formula, space group, system, functional, remark, average defect scattering rate of 2 THz phonons from mass contrast alone [ns⁻¹], average defect scattering rate of 3 THz phonons from mass contrast alone [ns⁻¹], average defect scattering rate of 4 THz phonons from mass contrast alone [ns⁻¹], average defect scattering rate of 6 THz phonons from mass contrast alone [ns⁻¹], average defect scattering rate of 8 THz phonons from mass contrast alone [ns⁻¹], average defect scattering rate of 12 THz phonons from mass contrast alone [ns⁻¹]
3C-SiC, No. 216, "hafnium atom occupying a silicon lattice site, neutral, 1e20 defects/cm³", r2SCAN + T-matrix and Boltzmann transport, this method missed its lab check, 2.9, 34, 530, 150, 66, 62